Calculations on the reaction Ge-Se + H2S → Ge-SH + H-Se of one molecule with one Ge-Se bond in GeSe2 (amorphous) (at one 2.39 Å bond picked as typical, with the attacked Ge bonded to 4 Se, and the leaving Se to 1 Se and 1 Ge at an angle of 102° to the bond) with r²SCAN+rVV10 (remark: this method missed its lab check on reaction energies; a learned potential made the glass; includes a lasting rearrangement of the glass) yield a free energy of reaction (each gas at 1 bar, 25 °C) of 1.00 eV, a free energy of reaction (each gas at 1 bar, 400 °C) of 1.59 eV and a free energy of reaction (each gas at 1 bar, 900 °C) of 2.31 eV.
With r²SCAN+rVV10, we obtain for the reaction Si-C + CH3OH → Si-OCH3 + H-C of one molecule with one Si-C bond in hydrogenated amorphous SiC with 42 atomic percent hydrogen (simulated as Si40C44H60) (at one 1.88 Å bond picked as typical, with the attacked Si bonded to 3 C and 1 Si, and the leaving C to 2 H and 2 Si at angles of 101°, 113° and 116° to the bond) (remark: this method missed its lab check on reaction energies; the glass is a bond-switching model) a free energy of reaction (each gas at 1 bar, 25 °C) of 0.98 eV, a free energy of reaction (each gas at 1 bar, 400 °C) of 1.68 eV and a free energy of reaction (each gas at 1 bar, 900 °C) of 2.58 eV.
With r²SCAN+rVV10, we obtain for the reaction Si-O + HBr → Si-Br + H-O of one molecule with one Si-O bond in borophosphosilicate glass (Si28B6P4O75, B:P:Si = 3:2:14) (one representative site, d(Si–O) = 1.61 Å, ∠Si–O–Si = 150°, attacked Si bound to 4 O, leaving O to 2 Si) (remark: this method missed its lab check on reaction energies; the glass is a bond-switching model) a free energy of reaction (each gas at 1 bar, 25 °C) of 1.73 eV, a free energy of reaction (each gas at 1 bar, 400 °C) of 2.31 eV and a free energy of reaction (each gas at 1 bar, 900 °C) of 3.04 eV.
With r²SCAN+rVV10, we obtain for the reaction Ti-O + HF → Ti-F + H-O of one molecule with one Ti-O bond in amorphous SrTiO3 (at one 1.84 Å bond picked for a low product, with the attacked Ti bonded to 5 O, and the leaving O to 1 Ti and 4 Sr at angles of 89°, 95°, 105° and 159° to the bond) (remark: this method missed its lab check on reaction energies; a learned potential made the glass; other bonds change too; the search is unsure in glasses with a metal; the molecule falls apart with no barrier; the attacked bond doesn't fully break) a free energy of reaction (each gas at 1 bar, 25 °C) of -1.74 eV, a free energy of reaction (each gas at 1 bar, 400 °C) of -1.17 eV and a free energy of reaction (each gas at 1 bar, 900 °C) of -0.44 eV.
Calculations on the reaction Sc-O + HF → Sc-F + H-O of one molecule with one Sc-O bond in Sc2O3 (amorphous) (at one 2.18 Å bond chosen for a low-lying TS, where the attacked Sc has 7 O neighbors and the leaving O has 4 Sc, at 98°, 104° and 143° to the bond) with r²SCAN+rVV10 (remark: this method missed its lab check on reaction energies; a learned potential made the glass; other bonds change too; the search is unsure in glasses with a metal; the molecule falls apart with no barrier; the attacked bond doesn't fully break) yield a free energy of reaction (each gas at 1 bar, 25 °C) of -0.81 eV, a free energy of reaction (each gas at 1 bar, 400 °C) of -0.22 eV and a free energy of reaction (each gas at 1 bar, 900 °C) of 0.54 eV.
With r²SCAN+rVV10, we obtain for the reaction Si-O + HF → Si-F + H-O of one molecule with one Si-O bond in Y2Si2O7 (amorphous) (at one 1.65 Å bond selected for low product energy, attacked Si coordinated by 4 O, leaving O by 1 Si and 2 Y, its other bonds at 92° and 122° to the breaking bond) (remark: this method missed its lab check on reaction energies; a learned potential made the glass; other bonds change too; the search is unsure in glasses with a metal; the molecule falls apart with no barrier) a free energy of reaction (each gas at 1 bar, 25 °C) of -0.96 eV, a free energy of reaction (each gas at 1 bar, 400 °C) of -0.38 eV and a free energy of reaction (each gas at 1 bar, 900 °C) of 0.37 eV.
Calculations on the reaction Ga-O + NH3 → Ga-NH2 + H-O of one molecule with one Ga-O bond in amorphous InGaZnO4 (at one 1.91 Å bond picked for a low transition state, with the attacked Ga bonded to 5 O, and the leaving O to 2 Ga and 1 In at angles of 104° and 105° to the bond) with r²SCAN+rVV10 (remark: this method missed its lab check on reaction energies; a learned potential made the glass; other bonds change too; the search is unsure in glasses with a metal) yield a free energy of reaction (each gas at 1 bar, 25 °C) of 0.69 eV, a free energy of reaction (each gas at 1 bar, 400 °C) of 1.33 eV and a free energy of reaction (each gas at 1 bar, 900 °C) of 2.13 eV.
Calculations on the reaction Y-O + HCl → Y-Cl + H-O of one molecule with one Y-O bond in Y2O3 (amorphous) (single reaction site picked for a low TS: breaking bond 2.19 Å, first shell of attacked Y 6 O, first shell of leaving O 3 Y, angles to the bond at leaving atom 113° and 124°) with r²SCAN+rVV10 (remark: this method missed its lab check on reaction energies; a learned potential made the glass; other bonds change too; the search is unsure in glasses with a metal; the molecule falls apart with no barrier; the attacked bond doesn't fully break) yield a free energy of reaction (each gas at 1 bar, 25 °C) of -0.62 eV, a free energy of reaction (each gas at 1 bar, 400 °C) of -0.02 eV and a free energy of reaction (each gas at 1 bar, 900 °C) of 0.75 eV.
With r²SCAN+rVV10, we obtain for the reaction In-O + CH3OH → In-OCH3 + H-O of one molecule with one In-O bond in amorphous In2O3 (at one 2.05 Å bond picked as typical, with the attacked In bonded to 6 O, and the leaving O to 3 In at angles of 102° and 130° to the bond) (remark: this method missed its lab check on reaction energies; a learned potential made the glass; other bonds change too; the search is unsure in glasses with a metal; the molecule falls apart with no barrier; the attacked bond doesn't fully break; includes a lasting rearrangement of the glass) a free energy of reaction (each gas at 1 bar, 25 °C) of 3.72 eV, a free energy of reaction (each gas at 1 bar, 400 °C) of 4.49 eV and a free energy of reaction (each gas at 1 bar, 900 °C) of 5.48 eV.
With r²SCAN+rVV10, we obtain for the reaction Si-H + H2S → Si-SH + H2 of one molecule with one Si-H bond in a-Si:H with 10 at.% H (H12Si108 model) (one 1.49 Å site chosen for a low transition-state energy, attacked Si having 1 H and 3 Si nearest neighbours, leaving H having 1 Si) (remark: this method missed its lab check on reaction energies; a learned potential made the glass; some cells of the glass have a lower form) a free energy of reaction (each gas at 1 bar, with the by-product removed to the gas, 25 °C) of -0.36 eV, a free energy of reaction (each gas at 1 bar, with the by-product removed to the gas, 400 °C) of -0.25 eV and a free energy of reaction (each gas at 1 bar, with the by-product removed to the gas, 900 °C) of -0.16 eV.
With r²SCAN+rVV10, we obtain for the reaction W-O + HBr → W-Br + H-O of one molecule with one W-O bond in amorphous WO3 (at one 1.91 Å bond picked as typical, with the attacked W bonded to 5 O, and the leaving O to 2 W at an angle of 108° to the bond) (remark: this method missed its lab check on reaction energies; a learned potential made the glass; its cells are open ones, with large voids; the search is unsure in glasses with a metal; the attacked bond doesn't fully break) a free energy of reaction (each gas at 1 bar, 25 °C) of 0.16 eV, a free energy of reaction (each gas at 1 bar, 400 °C) of 0.72 eV and a free energy of reaction (each gas at 1 bar, 900 °C) of 1.44 eV.
With r²SCAN+rVV10, we obtain for the reaction Ge-Se + CH3OH → Ge-OCH3 + H-Se of one molecule with one Ge-Se bond in GeSe (amorphous) (a 2.4 Å bond chosen as representative, in a 96° Ge–Se–Ge bridge, with 2 Se and 2 Ge on the attacked Ge and 2 Ge on the leaving Se) (remark: this method missed its lab check on reaction energies; a learned potential made the glass; the search may have missed a lower form) a free energy of reaction (each gas at 1 bar, 25 °C) of 1.65 eV, a free energy of reaction (each gas at 1 bar, 400 °C) of 2.26 eV and a free energy of reaction (each gas at 1 bar, 900 °C) of 3.02 eV.